When the gas-phase dissociative electron attachment e⁻ + GaMe3(OH2) → GaMe2(OH2)⁻ (as loosely held pieces) + CH3 is calculated with B2GP-PLYP-D3(BJ)//ωB97X-D3(BJ) (remark: not checked against measurements), the thermodynamic threshold energy at 0 K is 2.16 eV.